DFT results

Within HSE06, Cu2CoSiS4 (I-42m) (remark: not the ground state) is found to have a computed bandgap of 1.81 eV.
Within rVV10, Zr4Se3S5 (Cm, monoclinic) is found to have a B0 of 36 GPa.
Within GGA-PBEsol, Ni5In (P-62m) (on the lattice of Cu5In) is found to have an average distance from each atom to its closest neighbor of 2.531 Å and an average nearest-neighbor distance at the 12-coordinate Ni site of 2.624 Å.
HCFC-31 (P21, monoclinic) (at 2 GPa) was studied in rVV10, where its computed lowest direct band-gap energy E_dir equals 5.871 eV.
KScTeSe (P1, triclinic) was studied in PET-OMat-S (machine-learned potential), where its volume equals 29.9 A^3/atom.
Within BLYP+D3, Ba2BiSbO6 (C2/m, monoclinic) is found to have a computed lowest direct band-gap energy E_dir of 1.942 eV.
Sc3Pd2Cu (P4/mmm, tetragonal) was studied in rev-vdW-DF2 (remark: doubtful: it includes the strain energy of another functional's geometry), where its E_f equals -0.74 eV per atom.
Ca2SF2 (P-3m1) (+3% shear strain between [0001] and [1-100]) was studied in vdW-DF2, where its lowest optical phonon frequency at Γ (imaginary shown as negative) equals 143.6 cm^-1.